Relaxed structures from a DFT study of these cases:
- an O vacancy with added S near the interface of amorphous HfO2 on amorphous InGaZnO4
- an O vacancy near the interface of amorphous HfO2 on amorphous InGaZnO4

They can include metastable forms and reference structures, such as a clean host or a free molecule. Learned potentials proposed many of the starting structures, and made any amorphous part.

A periodic cell (Ga20Hf40In20O159SZn20, charge +3, net moment 1 μB), relaxed in r2SCAN:
260
Lattice="11 0 0 0 11 0 0 0 26.3517" pbc="T T T"
O 7.843 0.998 0.037
O 6.049 8.344 0.079
In 1.706 9.273 0.267
O 5.148 0.047 0.45
O 4.343 5.682 0.431
Ga 0.83 4.314 0.742
O 3.435 8.238 0.683
In 9.466 2.168 0.915
O 10.31 5.545 0.882
Zn 5.219 1.989 1.021
O 0.222 7.911 1.116
O 7.581 9.754 1.528
Zn 6.979 7.521 1.629
O 7.162 5.432 1.71
In 4.827 9.557 1.847
O 0.724 10.273 1.846
In 1.855 1.025 1.93
In 9.673 9.575 1.876
O 0.733 2.829 2.001
O 1.821 5.355 1.986
Zn 7.253 0.574 2.078
O 3.641 2.132 2.195
O 6.646 2.414 2.311
Ga 8.969 5.503 2.286
In 3.631 6.574 2.256
O 8.808 7.465 2.267
Ga 0.658 6.764 2.502
O 9.252 0.813 2.622
O 9.209 3.646 2.678
O 5.354 7.741 2.788
O 3.184 10.429 2.833
Zn 2.933 3.745 2.914
Zn 6.183 4.183 2.912
O 1.989 7.821 3.147
O 4.491 4.862 3.45
O 5.831 10.863 3.402
O 10.449 5.928 3.648
Ga 1.599 9.605 3.599
Zn 4.202 0.92 3.727
In 0.103 3.845 3.809
Zn 8.131 2.435 3.862
O 10.351 9.298 3.93
O 1.236 0.607 4.098
O 7.69 6.008 4.498
In 9.144 7.621 4.524
In 10.205 0.391 4.6
O 1.995 4.006 4.602
In 5.805 7.212 4.766
Ga 6.846 10.399 4.838
O 3.687 6.815 4.947
O 6.749 3.299 4.989
O 7.316 8.674 4.968
O 8.179 0.708 5.21
O 10.23 2.621 5.212
O 3.74 1.736 5.397
O 2.074 9.427 5.457
In 3.669 4.8 5.553
Ga 7.287 4.825 5.854
In 2.039 0.624 6.107
Zn 5.431 2.173 6.063
Ga 3.023 8.005 6.136
O 6.001 0.107 6.327
O 5.667 5.615 6.305
O 9.961 7.544 6.467
O 10.983 10.761 6.497
O 4.792 8.471 6.695
Zn 0.434 8.819 6.765
Ga 10.677 3.06 6.949
Ga 7.761 1 7.078
O 8.372 4.916 7.347
O 0.117 4.775 7.42
O 1.866 7.441 7.437
Ga 9.809 6.106 7.548
Ga 4.917 10.141 7.462
O 1.036 1.931 7.646
O 3.322 4.471 7.585
O 6.486 2.276 7.677
Zn 5.595 6.967 7.713
O 3.187 10.729 7.718
O 9.22 2.186 7.76
Zn 1.788 5.604 8.073
O 8.492 10.636 8.088
In 10.442 0.419 8.436
O 7.228 7.277 8.687
O 0.67 9.59 8.847
In 7.825 3.497 8.872
O 5.789 10.401 9.037
Zn 2.075 2.282 9.199
O 4.539 6.451 9.238
In 7.597 9.198 9.234
Ga 4.244 4.528 9.256
O 10.294 6.697 9.291
Ga 2.456 10.022 9.282
Zn 5.528 1.359 9.429
O 3.986 2.669 9.595
O 6.137 4.496 10.006
Ga 10.95 8.342 10.011
O 2.459 5.37 10.114
O 3.691 8.924 10.089
O 7.192 1.985 10.23
O 2.266 0.495 10.325
O 10.16 0.979 10.411
O 9.07 3.995 10.527
In 6.357 6.607 10.537
Ga 3.199 7.131 10.508
O 9.342 9.065 10.577
Ga 9.684 5.713 10.732
O 1.343 2.756 10.997
O 1.425 7.869 11.034
O 6.577 8.779 11.122
Ga 4.98 9.8 11.204
In 8.336 0.659 11.254
O 5.161 0.623 11.361
Zn 0.719 0.648 11.526
In 3.505 1.823 11.608
Zn 6.831 3.379 11.646
Ga 1.77 4.415 11.635
O 8.229 6.43 11.599
O 0.047 5.242 11.888
O 4.584 6.741 11.862
O 3.546 3.898 12.176
In 9.985 3.227 12.323
In 8.577 8.45 12.482
O 0.532 10.024 12.612
O 8.044 2.216 12.785
Ga 4.513 5.237 12.868
Ga 1.13 8.334 12.891
O 4.338 9.358 12.918
O 8.261 10.541 12.966
O 6.254 4.543 13.139
O 10.849 1.575 13.214
O 10.445 7.546 13.32
O 2.795 1.06 13.421
O 2.063 6.768 13.482
O 1.239 3.987 13.596
Zn 7.85 5.772 13.599
Zn 5.614 8.227 13.645
Zn 10.307 10.705 13.848
O 7.316 7.597 13.87
O 9.45 4.597 13.95
Hf 0.255 5.787 14.083
Zn 3.312 10.343 14.187
Hf 1.468 2.166 14.416
Hf 7.58 1.035 14.485
O 4.301 5.513 14.716
O 1.958 8.904 14.849
O 5.744 2.261 14.883
Hf 5.732 4.212 15.31
Hf 3.023 7.137 15.315
O 9.115 10.925 15.337
O 6.325 10.864 15.521
O 0.837 0.384 15.623
O 4.829 8.084 15.573
O 8.496 2.384 15.678
O 7.369 5.279 15.698
O 2.887 2.662 15.84
O 0.125 2.846 15.894
O 1.679 5.697 15.862
O 10.222 6.063 15.882
Hf 9.365 4.217 16.097
O 3.797 10.66 16.113
Hf 4.557 1.453 16.409
Hf 10.082 1.178 16.565
Hf 5.746 9.428 16.694
Hf 1.271 9.708 16.711
O 7.415 8.214 16.893
O 10.804 8.284 17.111
O 5.3 3.789 17.188
O 2.449 7.856 17.232
Hf 1.788 3.409 17.467
Hf 0.602 6.431 17.471
O 10.931 4.375 17.61
Hf 7.269 6.272 17.592
O 10.451 10.632 17.83
O 8.453 4.65 17.851
O 5.721 1.149 17.998
Hf 9.062 8.913 18.09
O 5.22 6.71 18.228
O 9.326 2.011 18.275
O 3.389 2.213 18.259
O 2.242 10.332 18.307
O 2.11 5.179 18.596
O 5.122 9.569 18.634
O 7.881 10.479 18.551
O 0.953 2.082 18.662
O 8.317 7.201 19.008
Hf 5.175 2.92 19.105
Hf 3.307 8.613 19.151
Hf 9.862 3.777 19.282
O 10.559 6.064 19.327
S 5.649 5.797 19.473
Hf 9.575 0.473 19.668
Hf 2.433 0.894 19.672
O 1.464 7.823 19.709
Hf 6.263 0.075 19.828
O 9.893 9.136 19.935
O 6.834 2.391 20.108
O 4.501 1.22 20.351
O 8.507 4.721 20.42
Hf 1.324 5.793 20.406
O 0.445 0.253 20.62
O 2.856 9.981 20.641
O 4.377 3.887 20.715
O 4.017 7.611 20.748
O 9.603 2.243 20.803
O 0.367 4.055 20.75
Hf 9.206 6.57 20.904
O 8.038 0.13 20.965
Hf 0.623 9.178 21.128
O 2.247 2.099 21.358
O 5.918 9.834 21.474
Hf 7.525 3.45 21.722
O 0.042 7.02 21.765
O 7.877 7.757 21.795
Hf 0.336 2.241 21.898
Hf 4.466 5.761 21.898
O 6.431 5.183 22.128
O 2.389 5.864 22.08
Hf 4.091 2.28 22.338
Hf 4.065 9.219 22.318
Hf 7.881 9.704 22.417
O 1.99 8.678 22.614
O 10.049 9.517 22.566
O 3.979 0.214 22.835
O 6.109 2.398 22.838
O 8.874 5.51 22.806
O 5.038 7.367 23.12
O 4.051 4.234 23.236
O 8.628 2.845 23.311
O 0.567 0.786 23.442
O 0.345 3.37 23.541
Hf 7.214 6.65 23.528
Hf 1.41 6.974 23.535
O 8.478 0.022 24.016
O 7.254 8.664 24.095
O 3.217 2.074 24.288
Hf 9.625 4.368 24.397
Hf 10.358 10.394 24.422
O 6.081 0.248 24.537
O 3.908 9.24 24.509
Hf 7.218 1.97 24.624
O 10.996 5.991 24.622
O 2.897 6.339 24.692
O 5.835 5.759 24.838
Hf 4.082 0.218 24.904
O 0.555 8.58 24.909
Hf 1.157 2.022 25.017
Hf 3.965 4.298 25.24
O 8.428 6.255 25.225
Hf 4.541 7.382 25.368
O 5.503 2.971 25.695
O 8.184 3.554 25.679
Hf 7.236 9.979 25.784
O 10.744 0.766 25.915
O 10.704 3.299 25.938
Hf 10.078 7.229 25.931
O 9.258 9.207 25.926
O 2.218 3.654 26.023
O 2.336 0.356 26.113
Zn 6.884 4.899 26.247

A periodic cell (Ga20Hf40In20O159SZn20, charge +4), relaxed in r2SCAN:
260
Lattice="11 0 0 0 11 0 0 0 26.3517" pbc="T T T"
O 7.937 1.099 0.036
O 6.061 8.427 0.13
In 1.675 9.326 0.333
O 5.156 0.131 0.538
O 4.305 5.795 0.487
O 3.416 8.306 0.748
Ga 0.747 4.335 0.761
O 10.276 5.585 0.869
In 9.593 2.092 1.024
Zn 5.205 2.082 1.091
O 0.163 7.963 1.144
O 7.628 9.836 1.515
Zn 6.941 7.495 1.638
O 7.14 5.436 1.651
In 4.825 9.614 1.914
In 9.663 9.56 1.942
O 0.696 10.314 1.905
In 1.855 1.051 2.007
O 0.646 2.815 1.994
O 1.774 5.371 1.998
Zn 7.249 0.63 2.097
O 3.611 2.174 2.254
Ga 8.934 5.524 2.274
O 8.751 7.487 2.315
O 6.631 2.442 2.384
In 3.59 6.628 2.364
Ga 0.617 6.789 2.513
O 9.239 0.815 2.705
O 9.186 3.676 2.691
O 5.346 7.779 2.816
Zn 2.919 3.798 2.941
Zn 6.192 4.234 2.948
O 3.168 10.458 2.898
O 1.94 7.853 3.16
O 5.832 10.891 3.435
O 4.482 4.897 3.469
O 10.411 5.953 3.651
Ga 1.562 9.635 3.652
Zn 4.205 0.956 3.777
In 0.069 3.878 3.835
Zn 8.124 2.474 3.922
O 10.344 9.303 3.981
O 1.204 0.649 4.144
O 7.64 6.02 4.501
O 1.962 4.055 4.608
In 9.113 7.625 4.559
In 10.176 0.405 4.661
In 5.783 7.253 4.803
O 3.655 6.85 4.938
Ga 6.827 10.425 4.886
O 6.719 3.328 5.025
O 7.299 8.7 5.007
O 10.179 2.66 5.23
O 8.149 0.733 5.26
O 3.708 1.79 5.425
O 2.047 9.459 5.489
In 3.642 4.83 5.577
Ga 7.249 4.857 5.882
In 2.013 0.666 6.143
Zn 5.398 2.207 6.095
Ga 2.988 8.027 6.149
O 5.628 5.651 6.324
O 5.961 0.125 6.366
O 9.92 7.568 6.497
O 10.956 10.782 6.538
O 4.757 8.492 6.713
Zn 0.397 8.839 6.803
Ga 10.628 3.097 6.972
Ga 7.722 1.027 7.12
O 0.074 4.808 7.448
O 8.339 4.94 7.365
O 1.83 7.465 7.445
Ga 4.873 10.158 7.497
O 3.285 4.519 7.599
Ga 9.765 6.139 7.589
O 0.991 1.969 7.657
O 6.442 2.303 7.706
Zn 5.549 6.991 7.743
O 3.151 10.768 7.74
O 9.181 2.211 7.781
Zn 1.742 5.636 8.099
O 8.45 10.667 8.135
In 10.405 0.454 8.467
O 7.211 7.277 8.681
In 7.792 3.527 8.89
O 0.616 9.613 8.873
O 5.747 10.416 9.079
Zn 1.996 2.324 9.23
In 7.572 9.194 9.243
Ga 4.198 4.553 9.275
O 4.519 6.469 9.277
O 10.264 6.736 9.325
Ga 2.396 10.051 9.29
Zn 5.495 1.417 9.433
O 3.92 2.697 9.594
O 6.096 4.499 10.027
O 3.65 8.938 10.031
O 2.426 5.411 10.128
Ga 10.912 8.381 10.064
O 7.18 1.999 10.228
O 2.205 0.525 10.339
O 10.129 1.016 10.443
O 9.045 4.025 10.528
In 6.343 6.604 10.538
Ga 3.166 7.168 10.532
O 9.287 9.09 10.605
Ga 9.657 5.737 10.757
O 1.24 2.809 11.003
O 1.401 7.908 11.065
O 6.519 8.768 11.113
Ga 4.955 9.86 11.1
In 8.297 0.644 11.246
O 5.138 0.68 11.35
Zn 0.681 0.616 11.567
In 3.464 1.841 11.603
Ga 1.735 4.45 11.641
O 8.198 6.443 11.621
Zn 6.809 3.367 11.66
O 0.02 5.265 11.904
O 4.573 6.759 11.904
O 3.502 3.908 12.161
In 9.991 3.201 12.265
In 8.543 8.451 12.514
O 0.37 9.98 12.583
O 8.009 2.201 12.788
O 4.264 9.409 12.796
Ga 4.5 5.213 12.858
Ga 1.088 8.336 12.929
O 8.124 10.533 12.955
O 6.235 4.53 13.149
O 10.777 1.557 13.224
O 2.69 1.052 13.362
O 2.043 6.717 13.442
O 10.4 7.528 13.351
Zn 5.522 8.175 13.411
O 1.189 3.958 13.607
Zn 7.819 5.777 13.627
O 9.424 4.566 13.945
O 7.228 7.603 13.865
Zn 10.204 10.703 13.858
Hf 0.214 5.769 14.075
Zn 3.315 10.348 14.123
Hf 7.447 1.033 14.434
Hf 1.408 2.144 14.417
O 4.274 5.47 14.703
O 5.645 2.233 14.775
O 1.91 8.856 14.761
Hf 3.029 7.098 15.248
Hf 5.704 4.174 15.31
O 8.927 10.856 15.329
O 4.773 8.186 15.385
O 0.669 0.323 15.51
O 6.106 10.913 15.575
O 8.386 2.349 15.652
O 7.364 5.203 15.712
O 1.647 5.702 15.811
O 2.811 2.591 15.879
O 0.038 2.761 15.917
O 10.167 6.026 15.897
Hf 9.322 4.157 16.069
O 3.415 10.749 16.061
Hf 4.556 1.366 16.383
Hf 9.947 1.103 16.509
Hf 5.911 9.232 16.578
Hf 1.353 9.769 16.597
O 7.57 8.12 16.821
O 5.287 3.477 17.112
O 10.878 8.284 17.08
O 2.481 7.864 17.173
Hf 0.582 6.39 17.4
O 5.187 6.363 17.387
Hf 1.736 3.315 17.499
O 10.911 4.342 17.597
Hf 7.324 6.217 17.63
O 10.486 10.619 17.795
O 8.437 4.572 17.867
O 5.633 1.033 18.065
Hf 9.144 8.862 18.081
O 9.307 1.962 18.251
O 3.326 2.177 18.347
O 2.239 10.294 18.345
O 5.181 9.321 18.444
O 2.098 5.111 18.54
O 7.938 10.42 18.525
O 0.907 2.058 18.792
S 5.107 5.649 18.82
Hf 3.305 8.661 18.946
Hf 5.122 2.861 19.116
O 8.308 7.203 19.057
Hf 9.892 3.71 19.262
O 10.631 6.125 19.309
Hf 9.712 0.438 19.632
Hf 6.377 0.111 19.805
Hf 2.476 0.861 19.755
O 4.39 6.647 19.837
O 1.674 7.786 19.815
O 9.997 9.097 19.914
O 6.844 2.32 20.089
O 4.515 1.216 20.415
O 8.55 4.693 20.403
Hf 1.399 5.766 20.357
O 3.153 9.862 20.607
O 0.564 0.171 20.656
O 9.692 2.189 20.744
O 4.493 3.854 20.809
O 0.365 4.085 20.782
O 8.148 0.105 20.924
Hf 9.262 6.549 20.89
Hf 0.65 9.119 21.154
O 2.279 2.093 21.424
O 5.979 9.877 21.439
Hf 7.556 3.427 21.682
O 0.106 7.033 21.766
O 7.965 7.778 21.802
Hf 0.352 2.282 21.935
Hf 4.533 5.581 22.004
O 2.488 5.948 22.021
O 6.514 5.163 22.176
Hf 4.138 2.279 22.393
Hf 4.15 9.357 22.407
Hf 7.923 9.708 22.395
O 2.081 8.728 22.618
O 10.094 9.506 22.58
O 4.985 7.456 22.722
O 8.941 5.547 22.775
O 4.074 0.277 22.93
O 6.184 2.409 22.873
O 8.812 2.797 23.158
O 4.064 4.191 23.335
O 0.581 0.819 23.466
Hf 7.256 6.693 23.507
Hf 1.472 7.011 23.512
O 0.441 3.415 23.569
O 8.512 0.065 23.99
O 7.163 8.731 24.059
Hf 9.667 4.41 24.323
O 3.22 2.073 24.368
Hf 10.402 10.396 24.426
Hf 7.418 1.925 24.53
O 6.114 0.337 24.633
O 0.062 6.019 24.612
O 3.98 9.293 24.564
O 2.958 6.385 24.664
O 5.79 5.955 24.8
O 0.611 8.614 24.916
Hf 4.115 0.282 25.03
Hf 1.166 2.035 25.049
O 8.463 6.37 25.158
Hf 3.881 4.394 25.345
O 8.063 3.697 25.366
Hf 4.526 7.473 25.486
Hf 7.273 10.017 25.803
O 10.793 0.735 25.938
O 5.421 3.195 25.878
O 10.62 3.292 25.936
Hf 10.105 7.259 25.893
O 9.259 9.219 25.861
O 2.153 3.696 26.065
O 2.357 0.375 26.192
Zn 6.747 4.834 26.211

A periodic cell (Ga20Hf40In20O159SZn20, charge +4), relaxed in r2SCAN:
260
Lattice="11 0 0 0 11 0 0 0 26.3517" pbc="T T T"
O 6.045 8.336 0.039
O 7.847 0.995 0.057
In 1.69 9.284 0.263
O 4.235 5.69 0.381
O 5.137 0.053 0.492
Ga 0.828 4.311 0.745
O 3.412 8.239 0.718
O 10.296 5.515 0.842
In 9.462 2.162 0.942
Zn 5.209 2.028 1.039
O 0.252 7.883 1.108
O 7.542 9.742 1.546
Zn 6.966 7.489 1.595
O 7.132 5.408 1.688
In 4.826 9.554 1.893
In 9.65 9.578 1.885
O 0.71 10.259 1.854
In 1.838 1.017 1.963
O 0.722 2.823 2
O 1.801 5.341 2.005
Zn 7.238 0.571 2.1
O 3.627 2.124 2.207
Ga 8.953 5.482 2.235
O 8.807 7.445 2.2
O 6.641 2.408 2.326
In 3.61 6.555 2.274
Ga 0.651 6.762 2.518
O 9.246 0.788 2.628
O 9.195 3.633 2.669
O 5.35 7.714 2.77
Zn 2.919 3.732 2.929
O 3.173 10.422 2.854
Zn 6.192 4.178 2.95
O 1.978 7.808 3.175
O 4.481 4.85 3.445
O 5.816 10.858 3.423
O 10.419 5.918 3.625
Ga 1.588 9.592 3.609
Zn 4.192 0.921 3.742
In 0.088 3.843 3.811
Zn 8.135 2.43 3.889
O 10.326 9.274 3.928
O 1.216 0.592 4.109
O 7.667 5.989 4.485
In 9.127 7.593 4.511
In 10.189 0.367 4.614
O 1.977 3.998 4.611
In 5.791 7.196 4.761
O 3.678 6.8 4.943
Ga 6.835 10.381 4.852
O 6.735 3.289 4.995
O 7.304 8.654 4.953
O 8.165 0.693 5.217
O 10.202 2.614 5.205
O 3.724 1.731 5.411
O 2.056 9.413 5.466
In 3.659 4.784 5.557
Ga 7.276 4.817 5.859
In 2.025 0.606 6.117
Zn 5.417 2.158 6.078
Ga 3.008 7.987 6.135
O 5.992 0.086 6.342
O 5.654 5.602 6.304
O 9.947 7.52 6.456
O 10.965 10.744 6.506
O 4.778 8.453 6.695
Zn 0.414 8.801 6.763
Ga 10.663 3.041 6.945
Ga 7.751 0.979 7.086
O 8.364 4.894 7.348
O 0.108 4.754 7.416
O 1.854 7.422 7.439
Ga 9.8 6.085 7.542
Ga 4.903 10.119 7.471
O 1.018 1.91 7.648
O 3.317 4.448 7.586
O 6.477 2.255 7.686
Zn 5.578 6.951 7.713
O 3.175 10.712 7.722
O 9.212 2.164 7.763
Zn 1.78 5.58 8.065
O 8.482 10.617 8.096
In 10.426 0.406 8.453
O 7.222 7.252 8.678
O 0.65 9.572 8.848
In 7.819 3.471 8.873
O 5.776 10.371 9.049
Zn 2.074 2.246 9.19
O 4.545 6.415 9.246
In 7.593 9.17 9.23
Ga 4.239 4.493 9.257
O 10.281 6.672 9.289
Ga 2.439 9.985 9.274
Zn 5.533 1.337 9.427
O 3.979 2.63 9.582
O 6.134 4.458 10.016
Ga 10.936 8.313 10.004
O 2.459 5.343 10.109
O 3.687 8.886 10.06
O 7.2 1.95 10.236
O 2.261 0.453 10.331
O 10.134 0.963 10.441
O 9.058 3.965 10.531
In 6.364 6.572 10.525
Ga 3.197 7.103 10.5
O 9.335 9.047 10.583
Ga 9.687 5.679 10.729
O 1.328 2.713 10.988
O 1.418 7.842 11.021
O 6.573 8.753 11.121
Ga 4.973 9.778 11.169
In 8.304 0.604 11.278
O 5.175 0.596 11.363
Zn 0.709 0.6 11.52
In 3.505 1.774 11.597
Zn 6.841 3.339 11.648
Ga 1.778 4.369 11.611
O 8.231 6.398 11.591
O 0.055 5.192 11.871
O 4.594 6.713 11.872
O 3.568 3.854 12.128
In 9.989 3.159 12.285
In 8.567 8.421 12.482
O 0.56 9.999 12.639
O 8.029 2.166 12.816
Ga 4.509 5.189 12.849
Ga 1.116 8.291 12.872
O 4.298 9.32 12.871
O 8.294 10.505 13.01
O 6.261 4.507 13.147
O 10.868 1.544 13.229
O 10.437 7.494 13.289
O 2.828 1.035 13.436
O 2.059 6.739 13.475
Zn 5.559 8.131 13.539
O 1.29 3.954 13.568
Zn 7.89 5.756 13.579
O 7.28 7.565 13.841
O 9.472 4.534 13.926
Zn 10.325 10.672 13.868
Hf 0.263 5.727 14.04
Zn 3.26 10.275 14.146
Hf 1.484 2.143 14.402
Hf 7.624 0.998 14.533
O 4.285 5.458 14.695
O 1.934 8.863 14.867
O 5.763 2.265 15.017
Hf 5.772 4.233 15.269
Hf 2.998 7.088 15.312
O 9.159 10.911 15.381
O 4.808 8.001 15.522
O 6.337 10.831 15.548
O 7.434 5.278 15.636
O 0.867 0.36 15.653
O 8.545 2.357 15.71
O 2.943 2.642 15.829
O 10.249 6.028 15.835
O 0.172 2.848 15.885
O 1.696 5.607 15.86
Hf 9.358 4.212 16.091
O 3.813 10.59 16.077
Hf 4.52 1.367 16.398
Hf 10.144 1.172 16.607
Hf 5.745 9.332 16.628
Hf 1.257 9.664 16.731
O 7.348 8.105 16.877
O 10.758 8.264 17.101
O 2.417 7.83 17.228
O 5.597 4.279 17.284
Hf 1.795 3.432 17.42
Hf 0.571 6.406 17.418
O 10.888 4.336 17.633
Hf 7.08 6.111 17.593
O 8.414 4.637 17.858
O 10.425 10.596 17.879
O 5.819 1.328 17.971
Hf 8.988 8.838 18.064
O 3.487 2.338 18.249
O 9.324 1.997 18.305
O 2.286 10.329 18.29
O 1.03 1.984 18.523
O 2.065 5.202 18.55
O 5.083 6.843 18.483
O 5.122 9.652 18.569
O 7.854 10.426 18.551
Hf 5.375 3.049 18.965
O 8.17 7.155 18.979
Hf 3.333 8.606 19.163
Hf 9.796 3.801 19.31
O 10.559 6.141 19.268
Hf 2.485 0.938 19.615
Hf 9.554 0.483 19.665
S 5.63 5.99 19.705
O 1.492 7.888 19.736
Hf 6.213 0.011 19.792
O 9.822 8.94 19.959
O 6.895 2.847 20.149
O 4.541 4.806 20.067
Hf 1.3 5.814 20.348
O 4.642 1.419 20.38
O 8.587 4.863 20.478
O 0.458 0.237 20.569
O 2.971 10.072 20.614
O 0.406 4.041 20.668
O 9.665 2.238 20.8
Hf 9.187 6.766 20.786
O 7.968 0.184 20.92
O 3.955 7.69 20.858
Hf 0.597 9.2 21.11
O 2.326 2.129 21.32
O 5.884 9.859 21.458
O 0.011 7.037 21.76
O 7.847 7.789 21.848
Hf 0.386 2.273 21.885
Hf 7.569 3.7 21.868
O 2.332 5.877 22.03
Hf 4.404 5.955 22.099
O 6.33 5.258 22.221
Hf 4.023 9.256 22.349
Hf 4.15 2.151 22.414
Hf 7.858 9.754 22.422
O 10.011 9.579 22.525
O 1.948 8.727 22.59
O 3.978 0.212 22.906
O 6.151 2.445 22.863
O 8.749 5.42 22.884
O 4.012 4.152 23.068
O 5.078 7.529 23.195
O 8.692 2.832 23.346
O 0.603 0.796 23.428
O 0.372 3.385 23.533
Hf 1.351 6.993 23.485
Hf 7.219 6.695 23.599
O 8.479 0.083 24.01
O 7.328 8.723 24.117
O 3.274 2.083 24.358
Hf 9.627 4.364 24.448
Hf 10.359 10.414 24.41
O 2.967 6.313 24.482
O 6.071 0.25 24.561
Hf 7.279 1.941 24.609
O 10.981 6.014 24.612
O 3.796 9.256 24.578
O 5.779 5.759 24.822
O 0.539 8.594 24.889
Hf 4.078 0.199 25.008
Hf 1.155 2.022 25.022
Hf 3.935 4.28 25.143
O 8.406 6.304 25.273
Hf 4.491 7.387 25.429
O 5.497 3.041 25.733
O 8.174 3.549 25.692
Hf 7.243 9.987 25.81
O 10.746 0.757 25.893
O 10.706 3.264 25.947
Hf 10.067 7.247 25.948
O 2.197 3.697 25.979
O 9.274 9.248 25.954
O 2.319 0.383 26.157
Zn 6.774 4.801 26.252
